Simulation summary

formula; space group; case; method; remark; result
MgFeRh₄Al₂; P4/mmm, tetragonal; Ga_Al (site 1 of 2), 1 in 8; PBEsol+DMFT; -; "largest lasting moment of a d shell in the paramagnet 2.985 μB; largest instantaneous moment of a d shell 3.117 μB"
Hf₃Ru₂Ir; P4/mmm, tetragonal; V_Hf× (next to 8 Ru), 24-atom cell; PBEsol+DMFT; -; "largest lasting moment of a d shell in the paramagnet 0.000 μB; largest instantaneous moment of a d shell 1.457 μB"
Ba₂LaRuO₆; R-3, rhombohedral; Pb_Ru, 1 in 4; PBEsol+DMFT; not the ground state; "largest lasting moment of a d shell in the paramagnet 2.175 μB; largest instantaneous moment of a d shell 2.550 μB"
half-Heusler TiPtGe; -; Cr_Ti, 12.5% Cr; PBEsol+DMFT; -; "largest lasting moment of a d shell in the paramagnet 2.934 μB; largest instantaneous moment of a d shell 3.310 μB"
CrPt₅(110) slab; P4/mmm, tetragonal; 5.7 Å film; PBEsol+DMFT; -; "largest lasting moment of a d shell in the paramagnet 3.958 μB; largest instantaneous moment of a d shell 4.112 μB"
CoCuAl₃(11-20) slab; R3m, rhombohedral; 4.1 Å film; PBEsol+DMFT; -; "largest lasting moment of a d shell in the paramagnet 1.246 μB; largest instantaneous moment of a d shell 1.698 μB; mass enhancement of the quasiparticles 2.803"
Ba₄TaRu₃O₁₂; R-3m, rhombohedral; -; PBEsol+DMFT; -; "largest lasting moment of a d shell in the paramagnet 0.861 μB; largest instantaneous moment of a d shell 1.608 μB"
Ti₃N; P6₃22, hexagonal; Arᵢ×, 24-atom cell; PBEsol+DMFT; -; "largest lasting moment of a d shell in the paramagnet 0.132 μB; largest instantaneous moment of a d shell 1.609 μB"
Li₂CrCl₄; C2/c, monoclinic; K_Li (6-fold site), 1 in 8; PBEsol+DMFT; not the ground state; "largest lasting moment of a d shell in the paramagnet 3.963 μB; largest instantaneous moment of a d shell 4.012 μB"
Fe₂PdAl₂B₂(100) slab; Cmmm, orthorhombic; 4.3 Å film; PBEsol+DMFT; -; "largest lasting moment of a d shell in the paramagnet 1.259 μB; largest instantaneous moment of a d shell 2.058 μB; mass enhancement of the quasiparticles 2.675"
Ni₈Cu; I4/mmm, tetragonal; -; PBEsol+DMFT; -; "largest lasting moment of a d shell in the paramagnet 0.325 μB; largest instantaneous moment of a d shell 1.035 μB; mass enhancement of the quasiparticles 2.276"
Hf₂CoSn; P2₁/m, monoclinic; -; PBEsol+DMFT; -; "largest lasting moment of a d shell in the paramagnet 0.129 μB; largest instantaneous moment of a d shell 1.439 μB; mass enhancement of the quasiparticles 1.085"
Co₂NiCu(11-20) slab; R3m, rhombohedral; 3.7 Å film; PBEsol+DMFT; -; "largest lasting moment of a d shell in the paramagnet 1.436 μB; largest instantaneous moment of a d shell 1.815 μB; mass enhancement of the quasiparticles 3.659"
YFe₂Ge₂(100) slab; I4/mmm, tetragonal; 7.9 Å film; PBEsol+DMFT; -; "largest lasting moment of a d shell in the paramagnet 1.655 μB; largest instantaneous moment of a d shell 2.200 μB"
Rb₂RuI₆(111) slab; Fm-3m, cubic; 12.7 Å film; PBEsol+DMFT; -; "largest lasting moment of a d shell in the paramagnet 1.831 μB; largest instantaneous moment of a d shell 2.194 μB"
CrIr₃; Pm-3m, cubic; Nb_Ir, 4.17% Nb; PBEsol+DMFT; -; "largest lasting moment of a d shell in the paramagnet 1.082 μB; largest instantaneous moment of a d shell 2.279 μB"